Calculated properties

Compound; Space group; Theory; Spacing between the uppermost valence band and the next one of like spin [eV]
LaCrGeO₅; #55; r2SCAN+U; 0.00